Simulation summary

formula  symmetry  case  theory  remark  result  experiment
trigonal AgLuMo2O8  No. 164  under 5 GPa pressure  HSE06  -  calculated band gap 4.70 eV  AgLuMo2O8 (scheelite-type, I41/a) at ambient pressure: band gap = 3.08 eV
tetragonal CrN4NbZr2  No. 119  collinear AFM, moments changing sign from one (101) plane to the next  r2SCAN  -  magnetic moment per atom 0.00 μB/atom  -
C4S6  P21/c  at 3 GPa  rVV10  -  calculated minimum vertical band gap 1.185 eV  -
CuHg2AlTe4  Pmn21  -1% uniaxial strain along [100]  HSE06  -  calculated band gap 0.94 eV  -
MgCd2Hg2Se5  C2221  -  PET-MAD-S 1.6 (machine-learned potential)  -  Voigt–Reuss–Hill shear modulus 14.67 GPa; Hill-averaged Young's modulus 39.87 GPa; maximum zone-centre vibrational frequency of the computational cell 294.0 cm^-1; ΔE relative to the I-4m2 configuration 3.110 meV atom⁻¹; ν_VRH 0.359; polycrystalline longitudinal sound velocity 3.318 km s⁻¹  -
orthorhombic BaBiCuTe3  No. 63  -  r2SCAN  -  calculated minimum vertical band gap 1.029 eV  -
orthorhombic AgCoCuIr  No. 25  -  r2SCAN  -  V/N 13.8 Å³/atom  -
orthorhombic IrMnZn4  No. 71  -  r2SCAN  not the ground state  polycrystalline longitudinal sound velocity 4.952 km s⁻¹; isotropic aggregate VS 2.757 km s⁻¹; elastic Debye temperature θD 381.6 K  -